Calculated properties

Calculations on solid C12H28GeN2O2Se (SMILES CC1(C)C[N+](C)(C)[Ge-]2([Se-])([O]1)[O]C(C)(C)C[N+]2(C)C) (molecular crystal, space group P21/c, 4 formula units per primitive cell) with PBE0-D4//rev-vdW-DF2 (remark: the same calculation in rev-vdW-DF2 missed its lab check on differences between like compounds) yield an electronic energy change on sublimation (no vibrational terms) of 106.5 kJ mol⁻¹, a latent heat of sublimation at 298 K, estimated by subtracting 2RT from the static energy of 101.5 kJ mol⁻¹ and a DFT-D4 dispersion term in the electronic sublimation energy of 102.7 kJ mol⁻¹.
Calculations on solid Al(C9H15O2)3 (C9H15O2 has SMILES CCCCC(C(C)=O)=C(C)[O-]) (molecular crystal, space group P-1, 2 formula units per primitive cell, hypothetical packing copied from the Co analogue) with rev-vdW-DF2 (remark: this method missed its lab check on differences between like compounds; this functional's sublimation energies depend on the pseudopotentials) yield an electronic energy change on sublimation (no vibrational terms) of 201.1 kJ mol⁻¹, a latent heat of sublimation at 298 K, estimated by subtracting 2RT from the static energy of 196.1 kJ mol⁻¹, a static sublimation energy without molecular relaxation of 221.7 kJ mol⁻¹ and an energy change on relaxing an isolated molecule from its crystal geometry of -20.6 kJ mol⁻¹.
With PBE0-D4//rev-vdW-DF2, we obtain for the sublimation 1/2 Ti2(thd)2(OiPr)6(s) → TiC20H40O5(g) (molecular crystal, space group P-1, 1 formula unit per primitive cell, hypothetical packing copied from the Hf analogue, an ordered model of a disordered crystal) (remark: the same calculation in rev-vdW-DF2 missed its lab check on differences between like compounds) an electronic energy change on sublimation (no vibrational terms) of 133.4 kJ mol⁻¹ and a Δ_subH at 298 K of 129.4 kJ mol⁻¹.
Calculations on solid LiMg(hmds)3 (molecular crystal, space group P-1, 2 formula units per primitive cell) with r2SCAN-D4//rev-vdW-DF2 (remark: the same calculation in rev-vdW-DF2 missed its lab check on differences between like compounds) yield an electronic energy change on sublimation (no vibrational terms) of 128.4 kJ mol⁻¹, a latent heat of sublimation at 298 K, estimated by subtracting 2RT from the static energy of 123.4 kJ mol⁻¹ and a DFT-D4 dispersion term in the electronic sublimation energy of 98.9 kJ mol⁻¹.
Calculations on the sublimation Mn2(C9H20N3)2(hmds)2(s) → Mn2(C9H20N3)2(hmds)2(g) (C9H20N3 has SMILES CCN(CC)C(=[N-])N(CC)CC) (molecular crystal, space group P-1, 2 formula units per primitive cell) with PBE0-D4//rev-vdW-DF2 (remark: the same calculation in rev-vdW-DF2 missed its lab check on differences between like compounds; the crystal's bond lengths may be wrong, to judge by measurements) yield an electronic energy change on sublimation (no vibrational terms) of 159.5 kJ mol⁻¹, a latent heat of sublimation at 298 K, estimated by subtracting 2RT from the static energy of 154.5 kJ mol⁻¹ and a DFT-D4 dispersion term in the electronic sublimation energy of 191.4 kJ mol⁻¹.
With r2SCAN+rVV10//rev-vdW-DF2, we obtain for solid Ir(C10H16)(C5Me5) (C10H16 has SMILES CC1=C(C)C(C)C(C)=C1C) (molecular crystal, space group Pbca, 8 formula units per primitive cell, hypothetical packing copied from the Rh analogue) (remark: the same calculation in rev-vdW-DF2 missed its lab check on differences between like compounds) an electronic energy change on sublimation (no vibrational terms) of 110.2 kJ mol⁻¹ and a latent heat of sublimation at 298 K, estimated by subtracting 2RT from the static energy of 105.3 kJ mol⁻¹.
With r2SCAN-D4//rev-vdW-DF2, we obtain for the Hf(C14H18)2 crystal (molecular crystal, space group C2221, 8 formula units per primitive cell) (remark: the same calculation in rev-vdW-DF2 missed its lab check on differences between like compounds) an electronic energy change on sublimation (no vibrational terms) of 126.5 kJ mol⁻¹, a latent heat of sublimation at 298 K, estimated by subtracting 2RT from the static energy of 121.5 kJ mol⁻¹ and a DFT-D4 dispersion term in the electronic sublimation energy of 89.8 kJ mol⁻¹.
With r2SCAN+rVV10//rev-vdW-DF2, we obtain for solid CoGa2(C5H10O2)2(tBu)4 (C5H10O2 has SMILES CC(C)(C[O-])C[O-]) (molecular crystal, space group P-1, 3 formula units per primitive cell, an ordered model of a disordered crystal) (remark: the same calculation in rev-vdW-DF2 missed its lab check on differences between like compounds) an electronic energy change on sublimation (no vibrational terms) of 150.9 kJ mol⁻¹ and a latent heat of sublimation at 298 K, estimated by subtracting 2RT from the static energy of 145.9 kJ mol⁻¹.